{"compound": "SnGa2Pt3", "space_group": "P21/m", "method": "r²SCAN", "CIELAB lightness": 76, "CIE a*": 1, "b*": 1, "CIELAB chroma C*": 1}